Simulation summary

At the r2SCAN+rVV10 level, ordered Sn₀.₄₃₇₅Ge₀.₁₂₅Si₀.₄₃₇₅ (space group P2) shows a density of electronic states g(E) within roughly 0.4 eV on either side of the Fermi level of 0.037 states/eV per atom.